Calculated properties

[PBEsol] Ge5Si7C4 (Pm): calculated band gap = 0.00 eV
[GW (G0W0@r²SCAN)] Zn₂Cd₄S₃Te₃ (Cm), +0.5% isotropic strain within the (001) plane: calculated band gap = 1.16 eV